Computed values

1. body-centered cubic sulfur hexafluoride, at 8 GPa: HISS calculated smallest direct gap 11.11 eV
2. Rb3CuI2 (Immm, #71), +1.5% biaxial strain in the (001) plane: DFT-HSE06 calculated smallest direct gap 2.742 eV, energy relative to the unstrained cell 1.077 meV/atom, mean in-plane stress, positive in tension 0.222 GPa
3. HP3-silicon disulfide, +0.75% uniaxial strain along [110]: DFT-HSE06 calculated smallest direct gap 4.371 eV
4. HP-bismuth oxide: GW (G0W0 from r2SCAN) calculated smallest direct gap 2.449 eV; vs experiment: Bi2O3 (β, tetragonal, P-421c): band gap 2.58 eV
5. Na2InYIBr5 (P1, #1): DFT-HSE06 calculated smallest direct gap 4.027 eV
6. BaTaNbO6 (Cm), -0.75% uniaxial strain along [001]: DFT-HSE06 calculated smallest direct gap 5.280 eV
7. Na2CuSbS4 (I-42m, #121): DFT-HSE06 calculated smallest direct gap 1.992 eV
8. GaAlB2N4 (R3m, #160), +0.5% biaxial strain in the (0001) plane: DFT-PBEsol calculated smallest direct gap 3.544 eV